| compound | symmetry | case | method | result |
|---|---|---|---|---|
| Cu2BeO3 (copper beryllium oxide) | Pmmn, No. 59 | - | r²SCAN+U+rVV10 | volumetric mass density 5.36 g cm⁻³; decomposition energy (negative if stable) 237 meV/atom |
| MgZn3Sb4 (magnesium zinc antimonide) | P2_1, No. 4 | temperature: 300 | r2SCAN | highest principal lattice thermal conductivity (LTC) at room temperature from an r2SCAN phonon BTE calculation 1.92 W/m·K; isotopically pure average lattice thermal conductivity at room temperature (r2SCAN, BTE) 1.84 W/m·K; τ_4ph⁻¹/τ_tot⁻¹ for heat-carrying modes (r2SCAN-BTE, T = 300 K) 7.4 %; r2SCAN BTE mean free path Λ50 at 50% thermal conductivity accumulation at room temperature 73.6 nm; BTE-calculated LTC along the a axis at room temperature using r2SCAN 1.80 W/m·K; κph(300 K) parallel to b from the Peierls–Boltzmann equation at the r²SCAN level 1.86 W/m·K |